Crystal  Symmetry  Method  v_t (polycrystal) [km s⁻¹]  Θ_D (elastic) [K]
CoPtNi2Al2  P4mm, No. 99  r2SCAN  2.848  412.4
Pd4Pt2AlIn  I4/mmm, No. 139  r2SCAN  2.112  285.0
Rh3Cu4Ni  Cmmm, No. 65  SevenNet-l3i5 (machine-learned potential)  2.171  311.9
Ta3Mo3Si8  Amm2, No. 38  MACE-MPA-0 (machine-learned potential)  3.949  537.2
HfZrNi2GaSb  Fdd2, No. 43  SevenNet-l3i5 (machine-learned potential)  2.070  262.6
Zr4Ta3Nb4VN4  I4mm, No. 107  SevenNet-l3i5 (machine-learned potential)  2.316  312.9
Fe2S3N  Pm, No. 6  MACE-MPA-0 (machine-learned potential)  4.329  624.7
TiSi3C4  Cm, No. 8  PBEsol  5.739  855.8